Crystal; Case; Theory; Remark; Result
β-phase Si3N4 (0001) surface with areal densities of 6.0 OH/nm² and 6.0 NH/nm²; band of the symmetric Hf-Cl stretch of Cl bonded to Hf (one mode per cell) at the reacting site after the step O-H* + HfCl4 → O-HfCl3* + HCl, cell area 1.5 nm²; DFT-PBEsol; "not checked against measurements; the product may have lower forms; less sure, as it couples to atoms that were held; rough, from few k-points"; infrared intensity (per cell, summed over both in-plane directions) 41 km/mol
α-cristobalite SiO2(101) with 4.9 single silanols per nm²; "band of the Ge-O stretch of O bonded to Ge and Hf (mixed with the Hf-O stretch of O bonded to Ge and Hf; one mode per cell) at the reacting site after the step Ge-O-H* + HfCl4 → Ge-O-HfCl3* + HCl (earlier: GeCl4 binds at O-H and loses Cl as HCl, then H2O replaces the grafted group's Cl with OH, releasing HCl (three times)), 1.6 nm² cell"; DFT-PBEsol; "not checked against measurements; the product may have lower forms"; infrared intensity (per cell, field normal to the surface) 43 km/mol
clean (110) surface of molybdenum; band of the symmetric Mo-F stretch of F bonded to three Mo (one mode per cell) at the reacting site before the step F* + SiMe3* → SiMe3F (earlier: SiMe3F dissociates at its bond to F), cell area 1.1 nm²; r2SCAN+rVV10; not checked against measurements; infrared intensity (per cell, field normal to the surface) 1.7 km/mol
H/Si(001)-(2×1) (fully covered apart from the reacting sites); band of the twist of BH2 bonded to two Si (one mode per cell) at the reacting site after the step BH3(g) → BH2* + H* (at neighbouring atoms of two dimers in one row (bare Si and bare Si)), cell area 2.4 nm²; DFT-PBEsol; "not checked against measurements; the product may have lower forms; rough, from few k-points"; infrared intensity (per cell, summed over both in-plane directions) 68 km/mol
hydroxylated α-Al2O3(0001) slab bearing 15.3 bridging OH per square nanometer of surface; band of the antisymmetric C-H stretch of CH3 bonded to O (4 modes per cell) at the reacting site after the step O-H* + SiPh(OMe)3 → O-SiPh(OMe)2* + MeOH, cell area 1.4 nm²; r2SCAN+rVV10; "not checked against measurements; the product may have lower forms"; infrared intensity (per cell, field normal to the surface) 16 km/mol
bare AlN(10-10); "band of the antisymmetric Al-N stretch of N bonded to three Al and Hf (the 2nd highest in wavenumber of 3 such; one mode per cell) at the reacting site after the step Hf(NMe2)4 → Hf(NMe2)3* + NMe2*, 0.9 nm² cell"; rev-vdW-DF2; "not checked against measurements; the product may have lower forms"; infrared intensity (per cell, field normal to the surface) 26 km/mol
hydroxylated m-HfO2(-111) with 2.3 terminal and 2.3 bridging OH groups per nm²; band of the Hf-O stretch of OH bonded to Hf (one mode per cell) at the reacting site before the step O-H* + MoOCl4 → O-MoOCl3* + HCl, cell area 1.3 nm²; DFT-PBEsol; "not checked against measurements; other bonds also changed, which the equation doesn't show; less sure, as it couples to atoms that were held; rough, from few k-points"; infrared intensity (per cell, summed over both in-plane directions) 26 km/mol
amorphous InGaZnO4 with 6.9 OH/nm²; band of the O-H stretch of hydrogen-bonded OH bonded to Ga and In (one mode per cell) at the reacting site before the step O-SiH3* + H2O → O-SiH2(OH)* + H2 (earlier: SiH3(NiPr2) binds at O-H and loses NiPr2 as HNiPr2), cell area 1.2 nm²; DFT-PBEsol; "not checked against measurements; one small patch, and a learned potential made the glass; rough, from few k-points"; infrared intensity (per cell, summed over both in-plane directions) 2200 km/mol
clean (0001) surface of ruthenium; "band of the skeletal bend at N bonded to two C and two Ru (mixed with the skeletal bend at Ru bonded to N and 9 Ru; the 3rd highest in wavenumber of 3 such; one mode per cell) at the reacting site before the step NMe2* → NMe* + CH3* (earlier: NMe2 is adsorbed alone), cell area 1.0 nm²"; rev-vdW-DF2; not checked against measurements; infrared intensity (per cell, field normal to the surface) 0.1 km/mol
Si0.5Ge0.5(100), with OH on each dimer's Si and H on its Ge, on alternate sides of the row; band of the Ge-H stretch of GeH bonded to three Si (one mode per cell) at the reacting site before the step O-H* + MoO2Cl2 → O-MoO2Cl* + HCl, 1.2 nm² cell; DFT-PBEsol; "not checked against measurements; one random arrangement of the alloy"; infrared intensity (per cell, field normal to the surface) 33 km/mol
bare InAs(110); "band of the antisymmetric Si-C stretch of CH3 bonded to Si (mixed with the rock of CH3 bonded to Si; one mode per cell) at the reacting site after the step SiMe3(NMe2) → SiMe3* + NMe2*, cell area 1.6 nm²"; r2SCAN+rVV10; "not checked against measurements; the product may have lower forms"; infrared intensity (per cell, field normal to the surface) 0.6 km/mol